DFT results

Compound, System, Functional, Remark, Result
clean Si(100)-p(2×2) with buckled dimers, "surface Si atom (bonded to 3 Si, and to I of the adsorbate; 0.5 Å below the adsorbate-free surface's top heavy atom) beside intact adsorbed SiI4, 0.85 nm⁻² coverage", PBEsol ΔSCF on r2SCAN+rVV10 geometries, "its lab check passed, but had no case like this; at best metastable, as a reacted form is lower", "Si 2p3/2 core-level binding energy (CLBE, from the surface's pre-adsorption vacuum level, aligned to one measured peak) 104.86 eV; EB(Si 2p3/2) − EB(substrate Si 2p3/2) 0.52 eV"
amorphous SiO2 with a surface Si-CH3 density of 4.1 nm⁻², "surface Si atom (bonded to 3 O, and to O of the adsorbate; 2.1 Å below the adsorbate-free surface's top heavy atom) beside reacted CO2 (turned into C2H3O2 (with CH3 from the slab, on Si)), 0.69 nm⁻² coverage", r2SCAN ΔSCF on r2SCAN+rVV10 geometries, "its lab check passed, but had no case like this; one small patch, and a learned potential made the glass; other products may be lower", "Si 2p3/2 core-level binding energy (CLBE, from the surface's pre-adsorption vacuum level, aligned to one measured peak) 107.90 eV; EB(Si 2p3/2) − EB(substrate Si 2p3/2) -0.19 eV; initial-state contribution to the Si 2p3/2 core-level shift relative to the substrate peak -0.23 eV; relaxation contribution to the Si 2p3/2 chemical shift with respect to the substrate peak 0.04 eV"